4H-silicon carbide, Mg_Si-F_i associate, lowest formation energy configuration for each q / HSE06 (remark: not checked against measurements) / transition level ε(1−/0) measured from the VBM: 1.16 eV / linear pressure coefficient of ε(0/-1) − E_VBM: 4 meV/GPa / shift per unit pressure of the (0/-1) trap depth measured from the conduction band edge, EC − ET: -2 meV/GPa
monoclinic HfO2 [P21/c], interstitial H next to interstitial O, net spin 1 μB at charge +2 and 0 μB at charge +1, in a metastable form at charge +1 / HISS (remark: the pair isn't bound at some charges; one charge is only metastable; this method missed its lab check) / transition level ε(1+/2+) measured from the VBM: 1.26 eV / transition level ε(1+/2+) measured down from the CBM: 5.31 eV
HZO [Pc, monoclinic], C_O-La_Zr associate, atomically ordered alloy, global-minimum geometry for each charge state q / r2SCAN (remark: its two charges lie on unlike sites or axes; not checked against measurements) / transition level ε(1−/0) measured from the VBM: 2.55 eV / linear pressure coefficient of ε(0/-1) − E_VBM: 5 meV/GPa / shift per unit pressure of the (0/-1) trap depth measured from the conduction band edge, EC − ET: 8 meV/GPa
diamond (carbon), Be_C-Si_C associate, lowest formation energy configuration for each q / HSE06 / transition level ε(1−/0) measured from the VBM: 3.88 eV / linear pressure coefficient of ε(0/-1) − E_VBM: 17 meV/GPa / shift per unit pressure of the (0/-1) trap depth measured from the conduction band edge, EC − ET: -11 meV/GPa